DFT results

Compound	System	Method	Remark	Result
amorphous phase of In-Ga-Zn-O with 1:1:4 cation stoichiometry	metal with a share of the trapped electrons at interstitial H (charge -1; with two electrons trapped on metals)	LAK ΔSCF on r2SCAN geometries	not checked against measurements; a learned potential made the glass; some sites may ionize in a larger cell; some sites aren't minima in HSE06; some sites include a lasting rearrangement of the glass; most sites are probably less stable than at charge +1	site-to-site variation (1σ) in the In 3d core-level shift across the 26 sites where the atom in question is In 0.25 eV
amorphous phase of In-Ga-Zn-O with 4:1:1 cation stoichiometry	nearest metal to an H on metal at an O vacancy holding one H (charge -1; with two electrons trapped on metals)	HSE06 ΔSCF on r2SCAN geometries	not checked against measurements; a learned potential made the glass; most sites may ionize in a larger cell; some sites aren't minima in HSE06; some sites include a lasting rearrangement of the glass; most sites are probably less stable than at charge +1	site-to-site variation (1σ) in the In 3d core-level shift across the 13 sites where the atom in question is In 0.17 eV